Calculated properties

With ωB97M-V//r2SCAN+rVV10, we obtain for the reaction [C5H7O2]* + MoO2Cl2 → Cl* + [C5H7O2]MoO2Cl* at a full inhibitor layer of acetylacetone (enol) (bound by Hacac + OH* → C5H7O2* + H2O; 0.7 per nm²) on amorphous SiO2 with a methylated surface, used as a model of SiOCH, having 2.8 Si-CH3 and 1.4 OH per square nanometer (1.45 nm² periodic slab model) (remark: not checked against measurements; from a constrained structure, not a true saddle; one patch of a glass that a learned potential made; the slab may have a lower form) a transition-state energy referenced to the reactants at infinite separation of 1.48 eV and a transition-state energy relative to the adsorbed state of 1.99 eV.